| Compound | Symmetry | Theory | Remark | Mean Fermi velocity [10⁵ m/s] |
|---|---|---|---|---|
| ZrAgGa2 | P4/mmm, #123 | r²SCAN | doubtful | 6.802 |